{"formula": "α-Al", "case": "Au_{Al}", "xc": "RPBE", "remark": "the same calculation in PBEsol missed its lab check", "isotropic elastic dipole (positive for lattice expansion) [eV]": 0.0}
{"formula": "zinc-blende InP", "case": "V_{In}, lowest formation energy configuration for each q", "xc": "HSE06", "isotropic elastic dipole in charge state -3 with the Fermi level at the VBM (positive for lattice expansion) [eV]": -8.2}
{"formula": "CsCl-type AlRu", "case": "Mg_{Ru}", "xc": "r2SCAN", "remark": "not checked against measurements", "isotropic elastic dipole (positive for lattice expansion) [eV]": 8.0}
{"formula": "diamond cubic Si", "case": "Gaᵢ, lowest formation energy configuration for each q", "xc": "DD-r2SCAN", "isotropic elastic dipole in charge state +1 with the Fermi level at the VBM (positive for lattice expansion) [eV]": 8.8}
{"formula": "cubic TaC", "case": "O_{C}", "xc": "RPBE", "remark": "not checked against measurements", "isotropic elastic dipole (positive for lattice expansion) [eV]": 3.8}
{"formula": "B2 AlNi", "case": "Sb_{Ni}", "xc": "r2SCAN", "remark": "not checked against measurements", "isotropic elastic dipole (positive for lattice expansion) [eV]": 17.6}
{"formula": "zinc-blende SiGe", "sg": "F-43m", "case": "Ru on Si's site, an ordered alloy, in its lowest form at each charge", "xc": "HSE06", "remark": "the same atoms are lower as another defect; not checked against measurements", "isotropic elastic dipole in charge state 0 (positive for lattice expansion) [eV]": -0.6}
{"formula": "face-centered cubic Ir", "case": "Mg_{Ir}", "xc": "r2SCAN", "remark": "the same calculation in PBEsol missed its lab check", "isotropic elastic dipole (positive for lattice expansion) [eV]": 1.5}
{"formula": "cubic C", "sg": "Fd-3m", "case": "As_{C}, lowest formation energy configuration for each q", "xc": "r2SCAN", "isotropic elastic dipole in charge state +1 with the Fermi level at the VBM (positive for lattice expansion) [eV]": 31.3}
{"formula": "diamond-cubic Ge", "sg": "Fd-3m", "case": "Ta_{Ge}, lowest formation energy configuration for each q", "xc": "DD-r2SCAN", "isotropic elastic dipole in charge state -1 with the Fermi level at the VBM (positive for lattice expansion) [eV]": 4.6}
{"formula": "β-SiC", "case": "Fe_{Si}, lowest formation energy configuration for each q", "xc": "DD-r2SCAN", "remark": "not checked against measurements", "isotropic elastic dipole in charge state -1 with the Fermi level at the VBM (positive for lattice expansion) [eV]": 7.0}
{"formula": "rock-salt MgO", "case": "Fe_{Mg}, lowest formation energy configuration for each q", "xc": "r2SCAN", "remark": "the supercell may bias an open shell's anisotropy; not checked against measurements", "isotropic elastic dipole in charge state -1 with the Fermi level at the VBM (positive for lattice expansion) [eV]": 4.9}
{"formula": "L12 ScAl₃", "case": "Ag_{Sc}", "xc": "RPBE", "remark": "not checked against measurements", "isotropic elastic dipole (positive for lattice expansion) [eV]": 0.9}
{"formula": "CaF2-type NiSi₂", "case": "Be_{Ni}", "xc": "RPBE", "remark": "not checked against measurements", "isotropic elastic dipole (positive for lattice expansion) [eV]": 0.8}
{"formula": "rock-salt TiC", "case": "Ag_{Ti}", "xc": "RPBE", "remark": "not checked against measurements", "isotropic elastic dipole (positive for lattice expansion) [eV]": 5.6}
{"formula": "cubic BN", "sg": "F-43m", "case": "S_{N}, lowest formation energy configuration for each q", "xc": "r2SCAN", "remark": "not checked against measurements", "isotropic elastic dipole in charge state +1 with the Fermi level at the VBM (positive for lattice expansion) [eV]": 23.0}